DFT results

Calculations on trigonal C3Ca2O9Sr (space group P31c, No. 159) with r²SCAN yield an enthalpy of formation of -2.4 eV atom⁻¹.
Calculations on rhombohedral LiC3O3N3H3Cl (space group R3m, No. 160) with r²SCAN yield a total magnetic moment per atom of 0.0 Bohr magnetons per atom.